DFT results

DFT-r2SCAN run on Ni3Pd5 [P4/mmm, #123] finished: reflectance (λ = 450 nm) = 64 %, reflectance (λ = 550 nm) = 69 %, reflectance (λ = 633 nm) = 72 %, reflectance (λ = 650 nm) = 72 %
DFT-r2SCAN run on Sr5ZnGa2 [I4/mcm, #140] (remark: metallic, and in good metals electrons carry most of the heat) finished: K/G = 1.98, longitudinal wave velocity = 3.26 km/s, speed of sound (transverse waves) = 1.79 km/s, average elastic wave velocity v_m = 2.00 km/s, Debye temp. = 180 K, κ_L,min = 0.35 W/(m·K)
DFT-r2SCAN run on RbKH2Cl4 [I422, #97] finished: principal EFG component V_zz at the Cl site = 12.4 ×10²¹ V/m², Cl-site field-gradient asymmetry parameter = 0.09, size of the Cl NMR quadrupolar coupling C_Q = 24.5 MHz, highest Cl NQR frequency = 12.3 MHz
DFT-r2SCAN run on Ba2Mg17 [R-3m, #166] finished: plasma energy = 3.28 eV, root-mean-square Fermi velocity = 4.45 ×10⁵ m/s, resistivity–mean free path product (ρλ) = 22.0 ×10⁻¹⁶ Ω m², minimum plasma energy ħω_p = 3.15 eV, maximum plasma frequency = 3.53 eV, ρ × λ (best axis) = 19.5 ×10⁻¹⁶ Ω m²
r2SCAN+rVV10 run on Li3Pm2DyTe6 [C2/m, #12] finished: formation energy from the elements = -1.53 eV atom⁻¹
r2SCAN+U+rVV10 run on V2OF7 [Cm, #8] finished: elastic constant C44 = 1.6 GPa, elastic constant C55 = 17.4 GPa, elastic constant C66 = 1.8 GPa, elastic constant C15 = -5.6 GPa, elastic constant C25 = 0.9 GPa, elastic constant C35 = -5.1 GPa
DFT-r2SCAN run on Hf2Ti4Sn3C3 [C2/c, #15] finished: mean net atomic charge of Hf from Bader analysis = 1.67 e, mean net atomic charge of Ti from Bader analysis = 1.49 e, mean net atomic charge of Sn from Bader analysis = -0.92 e, mean net atomic charge of C from Bader analysis = -2.17 e
r2SCAN+U run on Sr3Nb2VO9 [P-3m1, #164] finished: E_hull = 0.0 meV atom⁻¹, density = 5.55 g/cm^3